DFT results

crystal & case & theory & remark & O 1s XPS binding energy shift (initial-state approximation) referenced to the mean of all O sites in the defect-free film [eV] & defect-induced initial-state shift in the O 1s binding energy of the same atom [eV] \\
\hline
a-InGaZnO (In:Ga:Zn = 3:1:1) & O atom (of a hydroxyl; neighbours Zn at 1.98 Å (which has 4 O), In at 2.10 Å (5 O); H at 0.973 Å; 0.97 Å from the defect) at interstitial H (charge +1; as a hydroxyl; nearest metals Zn at 2.4 Å, In at 2.6 Å, In at 2.7 Å, In at 2.8 Å and In at 3.4 Å) & DFT (r2SCAN) & not checked against measurements; a learned potential made the glass; without the cell's charged background, about 0.2 eV higher per unit of positive charge; with the core hole its sign may differ & 0.75 & 1.45 \\
a-InGaZnO (In:Ga:Zn = 1:3:6) & O atom (bonded to 1 In and 2 Ga; 3.40 Å from the defect) at an O vacancy with one H 3.7 Å away (charge -1; as H on metal; the missing O was bonded to 1 Ga and 3 Zn; the metals nearest to the vacant site are Ga at 1.3 Å, Ga at 1.7 Å, Zn at 2.3 Å, Zn at 3.3 Å and Zn at 3.4 Å) & DFT (r2SCAN) & not checked against measurements; a learned potential made the glass; metals trap two of the electrons, and in HSE06 such forms are almost never as stable as charge +1; without the cell's charged background, about 0.2 eV higher per unit of positive charge; with the core hole its sign may differ & 0.32 & 0.11 \\
a-InGaZnO (In:Ga:Zn = 1:2:1) & O atom (bonded to 1 In, 1 Ga and 3 Zn; 2.93 Å from the defect) at interstitial H (charge -1; as H on metal; nearest metals Zn at 1.6 Å, Zn at 1.8 Å, Zn at 2.9 Å, In at 3.3 Å and Ga at 3.5 Å) & DFT (r2SCAN) & not checked against measurements; a learned potential made the glass; usually not the lowest form at this charge; includes a lasting rearrangement of the glass; without the cell's charged background, about 0.2 eV higher per unit of positive charge; with the core hole its sign may differ & 0.00 & -0.23 \\
amorphous In-Ga-Zn oxide (In:Ga:Zn = 1:4:1) & O atom (bonded to 2 Ga and 2 Zn; to 1 Ga and 2 Zn without the defect; 3.30 Å from the defect) at interstitial H (charge +1; as a hydroxyl; nearest metals Ga at 2.3 Å, In at 2.5 Å, In at 2.5 Å, Ga at 2.6 Å and Ga at 2.8 Å) & DFT (r2SCAN) & not checked against measurements; a learned potential made the glass; without the cell's charged background, about 0.2 eV higher per unit of positive charge; with the core hole its sign may differ & 0.10 & 0.47 \\
a-GaZnO (Ga:Zn = 1:2) & O atom (bonded to 1 Ga and 3 Zn; 3.11 Å from the defect) at an O vacancy holding one H (charge +1; as H on metal; the missing O was bonded to 1 Ga and 3 Zn; nearest metals Zn at 1.7 Å, Zn at 2.3 Å, Zn at 2.5 Å, Zn at 2.6 Å and Ga at 3.3 Å) & DFT (r2SCAN) & not checked against measurements; a learned potential made the glass; includes a lasting rearrangement of the glass; without the cell's charged background, about 0.2 eV higher per unit of positive charge; with the core hole its sign may differ & 0.06 & 0.01 \\
a-InGaZnO (In:Ga:Zn = 3:2:1) & O atom (bonded to 3 In and 1 Zn; 2.66 Å from the defect) at an O vacancy with one H 2.3 Å away (charge -1; as H on metal; the missing O was bonded to 2 In and 2 Ga; the metals nearest to the vacant site are In at 1.8 Å, Ga at 2.2 Å, In at 2.4 Å, Ga at 2.4 Å and In at 2.8 Å) & DFT (r2SCAN) & not checked against measurements; a learned potential made the glass; metals trap two of the electrons, and in HSE06 such forms are almost never as stable as charge +1; without the cell's charged background, about 0.2 eV higher per unit of positive charge; with the core hole its sign may differ & 0.44 & 0.29 \\
a-InGaO (In:Ga = 2:1) & O atom (bonded to 3 In; 2.86 Å from the defect) at an O vacancy holding one H (charge +1; as H on metal; the missing O was bonded to 1 In and 2 Ga; nearest metals In at 1.6 Å, Ga at 1.9 Å, Ga at 3.2 Å, In at 3.2 Å and Ga at 3.3 Å) & DFT (r2SCAN) & not checked against measurements; a learned potential made the glass; includes a lasting rearrangement of the glass; without the cell's charged background, about 0.2 eV higher per unit of positive charge; with the core hole its sign may differ & -0.48 & -0.24 \\
amorphous-phase In$_2$O$_3$ & O atom (bonded to 4 In; 3.82 Å from the defect) at interstitial H (charge -1; as a hydroxyl; nearest metals In at 2.5 Å, In at 2.7 Å, In at 2.8 Å, In at 2.9 Å and In at 2.9 Å) & DFT (r2SCAN) & not checked against measurements; a learned potential made the glass; it may ionize in a larger cell; metals trap two of the electrons, and in HSE06 such forms are almost never as stable as charge +1; includes a lasting rearrangement of the glass; without the cell's charged background, about 0.2 eV higher per unit of positive charge; with the core hole its sign may differ & -0.31 & -0.14 \\
a-InZnO (In:Zn = 2:1) & O atom (bonded to 4 In; 3.24 Å from the defect) at an O vacancy holding one H (charge +1; as H on metal; the missing O was bonded to 3 In and 1 Zn; nearest metals Zn at 2.0 Å, In at 2.1 Å, In at 2.2 Å, In at 2.8 Å and In at 3.5 Å) & DFT (r2SCAN) & not checked against measurements; a learned potential made the glass; without the cell's charged background, about 0.2 eV higher per unit of positive charge; with the core hole its sign may differ & 0.27 & 0.15 \\
a-InZnO (In:Zn = 1:3) & O atom (bonded to 2 In and 2 Zn; 2.83 Å from the defect) at interstitial H (charge -1; as H on metal; nearest metals Zn at 1.6 Å, Zn at 1.7 Å, Zn at 2.7 Å, In at 2.9 Å and Zn at 3.2 Å) & DFT (r2SCAN) & not checked against measurements; a learned potential made the glass; usually not the lowest form at this charge; includes a lasting rearrangement of the glass; without the cell's charged background, about 0.2 eV higher per unit of positive charge; with the core hole its sign may differ & -0.18 & -0.05 \\
a-InGaO (In:Ga = 1:1) & O atom (bonded to 1 In and 2 Ga; 3.92 Å from the defect) at interstitial H (charge -1; as a hydroxyl; nearest metals Ga at 2.3 Å, Ga at 2.5 Å, In at 2.6 Å, Ga at 2.6 Å and In at 2.9 Å) & DFT (r2SCAN) & not checked against measurements; a learned potential made the glass; metals trap two of the electrons, and in HSE06 such forms are almost never as stable as charge +1; includes a lasting rearrangement of the glass; without the cell's charged background, about 0.2 eV higher per unit of positive charge; with the core hole its sign may differ & -0.20 & -0.11 \\
a-InGaZnO (In:Ga:Zn = 2:1:1) & O atom (bonded to 2 In, 1 Ga and 1 Zn; to 1 In, 1 Ga and 1 Zn without the defect; 2.86 Å from the defect) at an O vacancy with one H 2.6 Å away (charge -1; as H on metal; the missing O was bonded to 1 In, 1 Ga and 2 Zn; the metals nearest to the vacant site are Ga at 1.6 Å, In at 1.7 Å, Zn at 2.2 Å, Zn at 2.3 Å and Zn at 3.6 Å) & DFT (r2SCAN) & not checked against measurements; a learned potential made the glass; metals trap two of the electrons, and in HSE06 such forms are almost never as stable as charge +1; without the cell's charged background, about 0.2 eV higher per unit of positive charge; with the core hole its sign may differ & -0.07 & 0.06 \\
a-GaZnO (Ga:Zn = 5:1) & O atom (bonded to 2 Ga and 1 Zn; 3.53 Å from the defect) at interstitial H (charge -1; as H on metal; nearest metals Ga at 1.6 Å, Ga at 2.3 Å, Ga at 2.8 Å, Ga at 2.9 Å and Zn at 3.0 Å) & DFT (r2SCAN) & not checked against measurements; a learned potential made the glass; usually not the lowest form at this charge; without the cell's charged background, about 0.2 eV higher per unit of positive charge; with the core hole its sign may differ & 0.15 & -0.04 \\
amorphous In-Ga-Zn oxide (In:Ga:Zn = 4:1:1) & O atom (bonded to 4 In; 3.34 Å from the defect) at interstitial H (charge -1; as H on metal; nearest metals Zn at 1.7 Å, In at 1.8 Å, Ga at 2.8 Å, In at 3.3 Å and In at 3.4 Å) & DFT (r2SCAN) & not checked against measurements; a learned potential made the glass; usually not the lowest form at this charge; without the cell's charged background, about 0.2 eV higher per unit of positive charge; with the core hole its sign may differ & 0.24 & -0.07 \\
a-InZnO (In:Zn = 5:1) & O atom (bonded to 2 In and 1 Zn; 2.88 Å from the defect) at an O vacancy (charge 0; the missing O was bonded to 2 In and 1 Zn; nearest metals In at 1.2 Å, In at 2.1 Å, Zn at 2.2 Å, Zn at 3.1 Å and In at 3.4 Å) & DFT (r2SCAN) & not checked against measurements; a learned potential made the glass; with the core hole its sign may differ & -0.12 & 0.07 \\
a-InGaZnO$_4$ (low density, 5.24 g/cc) & O atom (bonded to 1 In and 2 Ga; 2.81 Å from the defect) at an O vacancy with one H 2.8 Å away (charge -1; as H on metal; the missing O was bonded to 2 Ga and 2 Zn; the metals nearest to the vacant site are Ga at 1.5 Å, Ga at 1.6 Å, Zn at 2.5 Å, Zn at 2.8 Å and Ga at 3.6 Å) & DFT (r2SCAN) & not checked against measurements; a learned potential made the glass; metals trap two of the electrons, and in HSE06 such forms are almost never as stable as charge +1; without the cell's charged background, about 0.2 eV higher per unit of positive charge; with the core hole its sign may differ & 0.28 & -0.19 \\
a-InGaZnO (In:Ga:Zn = 2:3:1) & O atom (bonded to 2 In and 1 Ga; 3.74 Å from the defect) at an O vacancy (charge 0; the missing O was bonded to 1 In and 2 Ga; nearest metals Ga at 1.6 Å, In at 1.7 Å, Ga at 2.8 Å, Ga at 3.2 Å and Ga at 3.6 Å) & DFT (r2SCAN) & not checked against measurements; a learned potential made the glass; includes a lasting rearrangement of the glass; with the core hole its sign may differ & -0.21 & -0.18 \\
a-InGaO (In:Ga = 1:2) & O atom (bonded to 3 In and 1 Ga; 3.10 Å from the defect) at an O vacancy (charge +2; the missing O was bonded to 2 Ga; nearest metals Ga at 2.2 Å, Ga at 2.7 Å, Ga at 2.9 Å, In at 3.4 Å and In at 3.5 Å) & DFT (r2SCAN) & not checked against measurements; a learned potential made the glass; without the cell's charged background, about 0.2 eV higher per unit of positive charge; with the core hole its sign may differ & -0.06 & 0.08 \\
a-InGaZnO (In:Ga:Zn = 2:1:3) & O atom (bonded to 2 In and 2 Zn; 2.71 Å from the defect) at an O vacancy with one H 3.7 Å away (charge +1; as H on metal; the missing O was bonded to 3 In and 2 Zn; the metals nearest to the vacant site are Zn at 2.2 Å, In at 2.2 Å, In at 2.3 Å, In at 2.5 Å and Zn at 2.5 Å) & DFT (r2SCAN) & not checked against measurements; a learned potential made the glass; without the cell's charged background, about 0.2 eV higher per unit of positive charge; with the core hole its sign may differ & -0.34 & 0.01 \\
a-GaZnO (Ga:Zn = 1:1) & O atom (bonded to 2 Ga and 1 Zn; 3.72 Å from the defect) at an O vacancy with one H 2.8 Å away (charge -1; as H on metal; the missing O was bonded to 2 Ga and 1 Zn; the metals nearest to the vacant site are Ga at 1.5 Å, Zn at 1.9 Å, Ga at 2.1 Å, Zn at 3.3 Å and Ga at 3.4 Å) & DFT (r2SCAN) & not checked against measurements; a learned potential made the glass; metals trap two of the electrons; without the cell's charged background, about 0.2 eV higher per unit of positive charge; with the core hole its sign may differ & -0.63 & 0.12 \\
a-InGaZnO (In:Ga:Zn = 1:1:2) & O atom (bonded to 2 Ga and 1 Zn; 3.16 Å from the defect) at an O vacancy with one H 3.7 Å away (charge -1; as H on metal; the missing O was bonded to 2 Ga and 1 Zn; the metals nearest to the vacant site are Zn at 1.4 Å, In at 1.9 Å, Zn at 2.3 Å, Ga at 3.0 Å and Zn at 3.3 Å) & DFT (r2SCAN) & not checked against measurements; a learned potential made the glass; metals trap two of the electrons, and in HSE06 such forms are almost never as stable as charge +1; without the cell's charged background, about 0.2 eV higher per unit of positive charge; with the core hole its sign may differ & 0.26 & 0.22 \\
a-InZnO (In:Zn = 1:2) & O atom (bonded to 1 In and 3 Zn; 3.21 Å from the defect) at an O vacancy with one H 2.9 Å away (charge -1; as H on metal; the missing O was bonded to 1 In and 3 Zn; the metals nearest to the vacant site are Zn at 1.5 Å, Zn at 1.6 Å, Zn at 1.9 Å, In at 2.7 Å and In at 2.9 Å) & DFT (r2SCAN) & not checked against measurements; a learned potential made the glass; metals trap two of the electrons, and in HSE06 such forms are almost never as stable as charge +1; without the cell's charged background, about 0.2 eV higher per unit of positive charge; with the core hole its sign may differ & -0.12 & -0.07 \\
a-GaZnO (Ga:Zn = 1:5) & O atom (bonded to 2 Ga and 2 Zn; to 2 Ga and 1 Zn without the defect; 2.41 Å from the defect) at an O vacancy (charge +2; the missing O was bonded to 1 Ga and 3 Zn; nearest metals Ga at 2.0 Å, Zn at 2.1 Å, Zn at 2.6 Å, Zn at 2.7 Å and Ga at 3.2 Å) & DFT (r2SCAN) & not checked against measurements; a learned potential made the glass; without the cell's charged background, about 0.2 eV higher per unit of positive charge; with the core hole its sign may differ & 0.14 & 0.23 \\
a-InGaZnO (In:Ga:Zn = 1:3:2) & O atom (bonded to 2 Ga and 1 Zn; 2.37 Å from the defect) at interstitial H (charge -1; as H on metal; nearest metals Ga at 1.6 Å, Zn at 1.8 Å, Ga at 3.1 Å, In at 3.2 Å and Ga at 3.3 Å) & DFT (r2SCAN) & not checked against measurements; a learned potential made the glass; usually not the lowest form at this charge; without the cell's charged background, about 0.2 eV higher per unit of positive charge; with the core hole its sign may differ & -0.36 & -0.21 \\
a-InGaO (In:Ga = 3:1) & O atom (bonded to 4 In; 3.19 Å from the defect) at an O vacancy holding one H (charge +1; as H on metal; the missing O was bonded to 3 In; nearest metals In at 2.2 Å, In at 2.5 Å, In at 2.6 Å, In at 2.8 Å and Ga at 3.0 Å) & DFT (r2SCAN) & not checked against measurements; a learned potential made the glass; without the cell's charged background, about 0.2 eV higher per unit of positive charge; with the core hole its sign may differ & -0.60 & -0.06 \\
a-InGaZnO (In:Ga:Zn = 2:1:2) & O atom (bonded to 1 In, 1 Ga and 1 Zn; 2.83 Å from the defect) at an O vacancy holding one H (charge +1; as H on metal; the missing O was bonded to 1 In, 1 Ga and 1 Zn; nearest metals Ga at 1.9 Å, Zn at 2.2 Å, Zn at 2.7 Å, In at 3.0 Å and Ga at 3.7 Å) & DFT (r2SCAN) & not checked against measurements; a learned potential made the glass; without the cell's charged background, about 0.2 eV higher per unit of positive charge; with the core hole its sign may differ & 0.21 & 0.14 \\
amorphous-phase Ga$_2$O$_3$ & O atom (bonded to 3 Ga; 2.40 Å from the defect) at an O vacancy (charge 0; the missing O was bonded to 4 Ga; nearest metals Ga at 1.2 Å, Ga at 1.7 Å, Ga at 2.2 Å, Ga at 2.5 Å and Ga at 3.5 Å) & DFT (r2SCAN) & not checked against measurements; a learned potential made the glass; with the core hole its sign may differ & -0.38 & 0.09 \\
amorphous In-Ga-Zn oxide (In:Ga:Zn = 5:1:6) & O atom (neighbours Zn at 1.98 Å (which has 3 O), Zn at 1.99 Å (4 O), Zn at 2.02 Å (4 O), In at 2.30 Å (6 O); 2.33 Å from the defect) at an O vacancy holding one H (charge +1; as H on metal; the missing O was bonded to 4 Zn; nearest metals Zn at 1.9 Å, Zn at 1.9 Å, Zn at 1.9 Å, Zn at 2.2 Å and Ga at 3.4 Å) & DFT (r2SCAN) & not checked against measurements; a learned potential made the glass; without the cell's charged background, about 0.2 eV higher per unit of positive charge; with the core hole its sign may differ & 0.50 & 0.63 \\
amorphous In-Ga oxide (In:Ga = 1:5) & O atom (bonded to 3 Ga; 1.35 Å from the defect) at an O vacancy with two H 4.2 and 7.2 Å away (charge +2; as one H on metal and a hydroxyl; the missing O was bonded to 3 Ga; the metals nearest to the vacant site are Ga at 1.9 Å, Ga at 2.2 Å, Ga at 2.3 Å, Ga at 3.0 Å and Ga at 3.0 Å) & DFT (r2SCAN) & not checked against measurements; a learned potential made the glass; without the cell's charged background, about 0.2 eV higher per unit of positive charge; with the core hole its sign may differ & 0.35 & 0.82 \\
a-InZnO (In:Zn = 1:5) & O atom (bonded to 4 Zn; 3.34 Å from the defect) at an O vacancy (charge 0; the missing O was bonded to 1 In and 3 Zn; nearest metals Zn at 1.7 Å, In at 1.8 Å, Zn at 2.1 Å, Zn at 2.2 Å and Zn at 3.2 Å) & DFT (r2SCAN) & not checked against measurements; a learned potential made the glass; includes a lasting rearrangement of the glass; with the core hole its sign may differ & 0.25 & 0.32 \\
a-GaZnO (Ga:Zn = 2:1) & O atom (bonded to 2 Ga and 1 Zn; 3.50 Å from the defect) at interstitial H (charge -1; as a hydroxyl; nearest metals Zn at 2.3 Å, Ga at 2.4 Å, Ga at 2.5 Å, Zn at 2.6 Å and Ga at 3.3 Å) & DFT (r2SCAN) & not checked against measurements; a learned potential made the glass; it may ionize in a larger cell; metals trap two of the electrons; without the cell's charged background, about 0.2 eV higher per unit of positive charge; with the core hole its sign may differ & -0.12 & 0.11 \\
amorphous In-Zn oxide (In:Zn = 1:1) & O atom (bonded to 1 In and 3 Zn; 3.34 Å from the defect) at interstitial H (charge -1; as a hydroxyl; nearest metals In at 2.2 Å, Zn at 2.3 Å, Zn at 2.3 Å, Zn at 2.5 Å and Zn at 2.8 Å) & DFT (r2SCAN) & not checked against measurements; a learned potential made the glass; it may ionize in a larger cell; metals trap two of the electrons, and in HSE06 such forms are almost never as stable as charge +1; without the cell's charged background, about 0.2 eV higher per unit of positive charge; with the core hole its sign may differ & -0.03 & -0.16 \\